Simulation summary

| crystal | space group | system | functional | result |
|---|---|---|---|---|
| rhombohedral LiNbO$_3$ | R3c | $\mathrm{Y_{Nb}}$, 1 of 8 replaced | r2SCAN meta-GGA | net spin magnetic moment per cell 2 μB; maximum local spin moment 0.741 μB |
| NbNi$_2$(001) slab | I4/mmm | 3.9-Å-thick slab | r2SCAN+rVV10 | N(E) within ~0.2 eV of E$_F$ 1.353 states/eV per atom |